DFT results

dissociative splitting of B2(ads) to 2 B(ads) over Si-terminated CoSi2 (111) by harmonic transition-state theory on rev-vdW-DF2 (remark: this method missed its lab check on barriers; the saddle has no imaginary mode on a rigid slab; the barrier may be too low, as DFT didn't follow the whole path) => log10 of the forward rate coefficient in s⁻¹ at 200 °C -4.0, log10 of the forward rate coefficient in s⁻¹ at 300 °C -1.1, log10 of the forward rate coefficient in s⁻¹ at 400 °C 1.1, log10(k_rev/s⁻¹) at 300 °C, per site at unit coverages 5.4
an isolated pair of neutral Fe and Sr atoms, lowest electronic state found, head-on collision, by centre-of-mass energy by scalar-relativistic CCSD(T) (remark: not checked against measurements) => minimum interatomic separation R_min in a collision at 1 eV 2.300 angstrom, minimum interatomic separation R_min in a collision at 30 eV 1.267 angstrom, minimum interatomic separation R_min in a collision at 100 eV 1.011 angstrom, minimum interatomic separation R_min in a collision at 300 eV 0.801 angstrom, minimum interatomic separation R_min in a collision at 3000 eV 0.4034 angstrom
tetragonal Al3Hf intermetallic (I4/mmm), off-center Cl on the Hf site, TiAl3 prototype, Pearson symbol tI8 by r2SCAN => Ω_rel (supercell size: 256 sites) 7.7 Å^3, nearest defect atom–Al distance 2.48 angstrom, Δr(Cl), displacement of the defect atom from the site centre 1.08 angstrom, Bader net charge of the chlorine atom forming the defect -1.25 e
solid Ir(C7H9O2)3 (C7H9O2 has SMILES CC(=O)C1=C([O-])CCC1), molecular crystal, space group P21/c, 4 formula units per primitive cell, hypothetical packing copied from the Al analogue by rev-vdW-DF2 => average iridium–oxygen bond length 2.025 angstrom, shortest non-bonded C...H distance between molecules 2.49 angstrom, shortest non-bonded O...H distance between molecules 2.24 angstrom, shortest H···H contact between neighboring molecules 2.11 angstrom